Computed values

As1 Rh1 S1 (Pca2_1) was studied in r2SCAN, where its rms displacement along one axis at 298 K (Rh) equals 0.053 Å, its rms displacement along one axis at 298 K (As) equals 0.057 Å and its rms displacement along one axis at 298 K (S) equals 0.060 Å.

Co1 N3 Sr1 (C2/m) was studied in r2SCAN and HSE06, where its electronic permittivity equals 5.79, its ionic permittivity equals 4.45, its refractive index equals 2.41, its birefringence equals 1.320, its reflectance below the gap equals 0.171 and its electronic polarisability equals 12.2 Å³ per formula unit.

Within r2SCAN+U, Ge1 Mg1 Ni1 O4 (Imma) (at T = 600 K) is found to have a lattice thermal conductivity within one 100 nm grain (a) of 8.1 W/(m K), a lattice thermal conductivity within one 100 nm grain (b) of 9.7 W/(m K) and a lattice thermal conductivity within one 100 nm grain (c) of 8.0 W/(m K).

Within r2SCAN+rVV10, UB2O6 (uranyl metaborate) (C2/c) (at T = 300 K) is found to have a frequency below which heat is carried (50%) of 81 cm-1 and a frequency below which heat is carried (90%) of 670 cm-1.